Calculated properties

| compound | space group | method | result |
|---|---|---|---|
| MgHfZr6 | P4/mmm, No. 123 | r²SCAN | elastic constant (C11) 117 GPa; elastic constant (C12) 76.2 GPa; elastic constant (C13) 67.3 GPa; elastic constant (C33) 118 GPa; elastic constant (C44) 51.6 GPa; elastic constant (C66) 63.3 GPa |
| Na4ScSbO6 | C2, No. 5 | r²SCAN | elastic constant (C46) -3.1 GPa |
| Y4O(NO3)(OH)9 | P21 | r²SCAN | field gradient Vzz (N) -0.34 ×10²¹ V/m²; field gradient's asymmetry (N) 0.91; quadrupole coupling size (N) 0.167 MHz; highest NQR line (N) 0.163 MHz |
| C17H15ClO3S | P-1, No. 2 | r2SCAN+rVV10 | electron mass (at 5° from [10−1]) 3.0 m_e; electron mass (at 8° from b) 8.4 m_e; electron mass (at 22° from [1−11]) 42 m_e |